DFT-PBEsol run on SrAsH (space group P21/m), -1.6% biaxial strain in the (010) plane finished: calculated smallest direct gap = 0.399 eV
PBEsol+D3 run on Mg2CdHgTe4 (space group I-4) finished: calculated smallest direct gap = 1.327 eV